At the r²SCAN level, the (100) surface of Al3O4(OH) [C2, #5] shows a specific surface energy of 1.9 J m⁻².